First-principles data

Q: What does r²SCAN+rVV10 give for Ag1 Al3 (P6₃/mmc)?
A: The average volume per atom is 16 Å3/atom.